VNb2N3 (P-62m); r²SCAN; atomic volume: 10.1 Å^3/atom